- Ni₃Rh₄Ge (space group I4/mmm): r2SCAN incompressibility 222 GPa
- La8Ir3PdAu4 (space group R-3m): r2SCAN elastic constant C11 98.7 GPa, elastic constant C12 46.2 GPa, elastic constant C13 52.1 GPa, elastic constant C33 84.7 GPa, elastic constant C44 32.4 GPa, elastic constant C14 -11.0 GPa